DFT results

surface Al vacancy on Al-terminated Al₄Ca(101) (I4/mmm phase), lowest-energy termination, no surface reconstruction
functional: PBEsol
remark: the same calculation in r2SCAN missed its lab check on pure metals' adatoms; this ideal face wouldn't be stable in equilibrium
barrier height for migration along the [010] direction: -0.02 eV
E_f + E_m, diffusion ∥ [010], stoichiometric, 300 °C: 0.23 eV
E_m (⊥ [010]): 0.50 eV
sum of formation and migration energies for diffusion across [010], stoichiometric composition at 300 °C: 0.74 eV

monoclinic (P21/c) ZrO2 with Li on 6.25% of the cation sites and compensating vacancies on 4.69% of the O sites, stress-free, one quasi-random Zr30Li2O61 cell
functional: PBEsol
mean static dielectric constant at fixed strain: 19.5
minimum principal static dielectric constant (clamped, constant strain): 16.9
intermediate principal static κ at fixed strain: 20.4
largest principal low-frequency dielectric constant, clamped (fixed strain): 21.3

amorphous 1:1:2 indium-gallium-zinc oxide, O atom (bonded to 2 Ga and 1 Zn; 1.90 Å from the defect) at interstitial H (charge +1; as a hydroxyl; nearest metals Ga at 2.5 Å, Zn at 2.6 Å, Zn at 2.6 Å, Ga at 2.7 Å and In at 2.7 Å)
functional: LAK on r²SCAN geometries
remark: such values missed their lab check; a learned potential made the glass
NQCC C_Q for ¹⁷O: 4.24 MHz

otherwise clean Si(001)-2×1, band of the Si-H stretch of SiH bonded to three Si (2 modes per cell) at the reacting site before the step H* + H* → H2(g) (at the two atoms of one dimer (Si-H and Si-H)), 2.4 nm² cell
functional: rev-vdW-DF2
remark: not checked against measurements
infrared intensity per cell for polarization perpendicular to the surface: 26 km/mol

the reaction BHN(CH3)2* → BN(CH3)2* + H* on Mo(321)
functional: r²SCAN+rVV10//rev-vdW-DF2
remark: not checked against measurements
reaction energy with each species adsorbed separately: -0.43 eV

amorphous SiO2 with 4.1 Si-CH3 per nm², etch step (*O)3Si(CH3) + HF(g) + H2O(g) → (*O)3SiF + CH4(g) + H2O(g) (HF replacing CH3, with H2O as the proton's relay), site with one Si atom initially bonded to three O (1.62, 1.64, 1.67 Å) and one C (1.85 Å), 1.45 nm² surface cell
functional: HSE06-D3(BJ)//r²SCAN+rVV10
remark: r2SCAN+rVV10 missed its lab check on barriers; a lower path may exist; may include the release of crowding strain; one patch of a glass that a learned potential made; one site of one small amorphous model
reaction barrier with respect to the adsorbed reactant: 2.42 eV
E_TS − E_separated reactants: 1.46 eV
reverse barrier from the adsorbed products: 3.41 eV

reaction Rh(cyclo[CCHCHCHCH])(C2H4)2* → Rh(C2H4)2* + cyclo[CCHCHCHCH]* on Si-terminated MnP-type RhSi(011) (axes b < a < c)
functional: rev-vdW-DF2
remark: the saddle has no imaginary mode on a rigid slab; the barrier may be too low, as DFT didn't follow the whole path
d_TS(Rh-C), breaking bond: 2.72 Å
total net Bader charge of the adsorbed species in the TS geometry: -2.28 e
zero-point energy contribution to the forward activation barrier: -0.05 eV

gas-phase dissociative electron attachment e⁻ + CF3COMe → CH3C(O)CF2⁻ + F, parent molecule: 1,1,1-trifluoroacetone
functional: CCSD(T)//ωB97X-D3(BJ)
remark: not checked against measurements
thermodynamic threshold energy at 0 K: 3.37 eV

CH3CH2CH3 adsorbed on Si-terminated Mo5Si3(110)
functional: rev-vdW-DF2
ΔZPE_ads: 0.01 eV
net atoms-in-molecules (AIM) charge of the adsorbate: -0.05 e
work-function difference between the surface with and without the adsorbate, one adsorbate per 1.01 nm²: -0.08 eV
harmonic ν_max of the adsorbate: 2997 cm-1

gas-phase dissociative ionization e⁻ + SnMe2I2 → SnMeI2 + CH3⁺ + 2 e⁻
functional: B2GP-PLYP-D3(BJ)//ωB97X-D3(BJ)
remark: not checked against measurements
thermodynamic threshold energy at 0 K: 12.49 eV

monoclinic (P21/c) Hf0.5Zr0.5O2 with Se on 3.12% of the anion sites, zero external stress, random alloy modelled by one Hf₁₆Zr₁₆O₆₂Se₂ SQS
functional: r²SCAN+rVV10
mean Born charge of hafnium: 5.24 e
mean Born charge of zirconium: 5.24 e
mean Born charge of oxygen: -2.65 e
mean Born charge of selenium: -1.81 e

Sn_4/GaN(101̄0) (clean surface), lowest-energy isomer identified, without surface reaction
functional: PBEsol
remark: the same calculation in r2SCAN+rVV10 missed its lab check
energy released per atom when isolated adatoms aggregate into the cluster (positive if exothermic): 0.75 eV
detachment energy of one atom to an isolated adatom: 1.25 eV
binding energy relative to separate adsorbed clusters of 2 and 2 atoms (positive if bound): 1.42 eV

ThCr2Si2-type YIr₂Si₂, orientation-averaged, single crystal, diffuse surface scattering (p = 0)
functional: r²SCAN + SOC + a Boltzmann size-effect model
remark: not checked against measurements; its bulk resistivity comes from a calculation that missed its lab check
film resistivity ρ at t = 5 nm, T = 295 K: 40.5 μΩ·cm
film resistivity ρ at t = 10 nm, T = 295 K: 31.2 μΩ·cm
film resistivity ρ at t = 20 nm, T = 295 K: 26.1 μΩ·cm
film resistivity ρ at t = 50 nm, T = 295 K: 23.1 μΩ·cm

gaseous In(OiPr)2, name: diisopropoxoindium
functional: B2GP-PLYP-D3(BJ)//ωB97X-D3(BJ)
remark: not checked against measurements
ionisation energy (vertical): 7.61 eV
EA (vertical): 1.86 eV
adiabatic electron affinity EA_ad: 2.61 eV
vertical electron detachment energy of the anion: 3.05 eV

InMe3 adsorbed on fluorinated α-Al2O3(0001), with 15.3 bridging F per nm², non-dissociative adsorption, θ = 0.73 nm⁻²
functional: ωB97M-V//r²SCAN+rVV10
remark: not checked against measurements
adsorption energy E_ads (negative = exothermic): -0.47 eV

adsorbed Pt2 cluster on fully H-capped 4H-SiC(0001) (one Si–H bond per top-layer Si), most stable structure found, including reactions with the surface
functional: PBEsol
remark: the same calculation in r2SCAN+rVV10 missed its lab check; it reacts with the surface, and a lower structure may well be missing
energy released per atom when isolated adatoms aggregate into the cluster (positive if exothermic): 0.38 eV
E_f/atom, referenced to the bulk metal: 1.27 eV